## INT-2 in the H$_{2}$O$_{2}$-driven aqueous oxidation of the Cd-Te bond of Cd(OH)(H$_{2}$O)$_{2}$-TeH representing CdTe, 3 further explicit waters, etchant at 1 mol/L, multistep oxidation; at this point: with the bond whole and no new group other than water on the metal after the oxidant has split
ωB97M-V/SMD//B3LYP-D4 results
Wiberg bond index of the Cd–Te bond to the leaving group: 0.42
net atomic charge of the cadmium centre from intrinsic atomic orbitals: 1.42 e
q$_{IAO}$(leaving Te): 0.62 e